Simulation summary

* nickel occupying aluminum sites at a Σ7 (321)/[$\bar{1}$11] symmetrical tilt boundary in RuAl with the CsCl structure, 1.0 solute atoms/nm²: PBEsol (remark: not checked against measurements) segregation energy from the same sort of site in bulk RuAl (negative if bound) (most stable site) -0.32 eV